PET-OMAD-S (machine-learned potential) run on Hg2Zn3S4Se (R3m) finished: enthalpy of formation = -0.52 eV/atom
PBE+D3(BJ) run on chalcopyrite copper gallium diselenide(110) surface, 7.9 Å thin film (remark: doubtful: it includes the strain energy of another functional's geometry) finished: surface energy σ = 0.59 J/m^2
HSE06@PBE run on Zn4GeSiO8 (#82) finished: calculated largest Eg near the Fermi energy = 4.275 eV, calculated E_LUMO − E_HOMO = 4.275 eV
PET-OMAD-S (machine-learned potential) run on palladium ditelluride (PdTe2) (#205), (111) surface, 11.4 Å thin film finished: surface energy σ = 0.56 J/m^2
r²SCAN+D3(BJ) run on Pt3S2Se4 (#156), Cl substitutional on S (site 1 of 2), 1 in every 8 substituted finished: substitution energy = 0.46 eV
r²SCAN0 run on Cd2STe (#156), neutral vacancy on the S sublattice, biaxially strained by -0.75% in the (0001) plane (ordered-cell indices), supercell of 36 atoms finished: calculated largest Eg near the Fermi energy = 2.319 eV, calculated E_LUMO − E_HOMO = 2.319 eV
DFT-PBE run on Nb2CN (#44), Cl substitutional on N, 1 in every 8 substituted finished: D(E) averaged from about 0.4 eV below to about 0.4 eV above EF = 0.446 states/eV per atom
PBEsol+D3(BJ)+U run on Be3ZnSSe3 (#160) finished: reciprocal of the direction-averaged inverse hole effective mass = 0.389 m₀
DFT-PBEsol run on cubic ReO3 (Pm-3m) (remark: doubtful) finished: D(E) averaged from about 0.4 eV below to about 0.4 eV above EF = 0.251 states/eV per atom
WC run on Ta3CN2(010) surface (#38), 13.7 Å thin film (remark: doubtful: it includes the strain energy of another functional's geometry) finished: surface energy σ = 3.58 J/m^2
DFT-PBEsol run on MoFeB (#189) finished: magnetization M = 0.41 μB per atom
revTPSS run on pyrite-type palladium diselenide, Te substitutional on Se, 1 in every 16 substituted finished: D(E) averaged from about 0.4 eV below to about 0.4 eV above EF = 0.572 states/eV per atom